r2SCAN meta-GGA gives Bi migration by the vacancy mechanism in TiSi2 [Cmcm] (on Si's site, paired with a vacancy of Si, axes a < c < b) a q_Bader(Bi) at the transition state of -0.33 e, a magnetic moment of Bi at the transition state of 0 μ_B, a relaxation volume at the saddle point of 11.1 Å3, a nearest bismuth-silicon distance at the transition state of 2.68 Å and a nearest bismuth-titanium distance at the transition state of 2.72 Å.